rVV10 predicts that neutral H in an interstitial position in VMo₂NbS₈ in Cm (24-atom host supercell, chemical potentials taken from the elemental phases) has an E_form of -0.12 eV. r²SCAN predicts that a neutral Ir-site vacancy in SrIrIn₆ in Pmma (32-atom host supercell, chemical potentials taken from the elemental phases) has an E_form of 1.45 eV. BLYP predicts that neutral O in an interstitial position in Ba₂RuH₆ in Fm-3m (36-atom host supercell, chemical potentials taken from the elemental phases) has an E_form of -2.67 eV. GGA-PBEsol predicts that neutral C in an interstitial position in HfFeB₄ in Cmmm (24-atom host supercell, chemical potentials taken from the elemental phases) has an E_form of 4.78 eV.